Computed values

Within GFN1-xTB (tight binding), CdPb3Te4 in R-3m is found to have an atomic volume of 30 Å³ per atom.
Within HSE12s, CrMo2O8 in P-3m1 is found to have a maximum local spin moment of 2.314 μ_B.
Within rVV10, I3Ru in P-31m is found to have a total magnetic moment per atom of 0.2 μB/atom.
Within DFT (PBEsol), GaHf2N in P63/mmc is found to have an incompressibility of 172 GPa.
Ni4Ta3 in I4/mmm (-0.8% biaxial strain in the (110) plane) was studied in r2SCAN meta-GGA, where its average DOS within approximately ±0.2 eV of the Fermi level equals 0.461 states/eV per atom, its strain energy Es equals 2.434 meV/atom and its average in-plane stress (tensile positive) equals -3.674 GPa.
SrLi2Ni in Cmcm (on the lattice of SrLi2Pd) was studied in r2SCAN meta-GGA, where its mean nearest-neighbour distance equals 2.785 Å and its mean Ni-site bond distance (CN = 6) equals 2.683 Å.
Within PET-MAD-S 1.6 (machine-learned potential), Sr3MoS6 in P21/c is found to have a lowest ω_opt(Γ) (< 0 if imaginary) of -66.21 cm⁻¹.
Within HSE06 hybrid DFT, Mo5Nb2 in C2/m (+1.5% biaxial strain in the (001) plane) is found to have a calculated VBM–CBM gap of 0.0 eV.